r2SCAN+rVV10 predicts that ZnLiRbCl4 (P2_1/m, monoclinic) has an average electron effective mass of 0.48 m_0.

r2SCAN+rVV10 gives rubidium indium diselenide (C2/c, monoclinic) an average electron effective mass of 0.25 m_0.